Computed values

GGA-PBEsol predicts that Vac(V)⁰ in Nb3VRu4 intermetallic (space group P4/mmm, tetragonal) (32-atom supercell, referenced to the pure elements) has an energy of formation of 2.24 eV. HSE gives V(F)⁰ in sodium magnesium copper fluoride NaMgCuF6 (space group P312, trigonal) (27-atom host supercell) a calculated energy separation between the highest filled and lowest empty states of 2.078 eV, a total magnetization of the cell of 5 μB and a max. atomic spin moment m_s of 1.296 μB.